monoclinic ScOI (C2/m, No. 12) / r2SCAN, of the electrons alone, at long wavelengths / birefringence 0.227 / refractive index 2.180
trigonal AgNb2Se4 (P3m1, No. 156) / r2SCAN+D4 / density 6.74 g/cm³ / energy above competing phases 37 meV/atom / states at Fermi level 0.50 per eV per atom